First-principles data

According to EAM (force field), WAl5 in P6322 (+0.8% uniaxial strain along [0001]) has a total energy per atom referenced to zero strain of 0.292 meV per atom and a σ (uniaxial, tension positive) of 0.685 GPa. According to PBE, Mg2TiSiO6 in #146 (ε_[0001] = +1%, uniaxial) has a total energy per atom referenced to zero strain of 0.769 meV per atom and a σ (uniaxial, tension positive) of 2.552 GPa.